Mg6Pd2Zn (P-3m1)
functional: rev-vdW-DF2
density of states within about 0.2 eV of the Fermi level: 0.256 states/eV per atom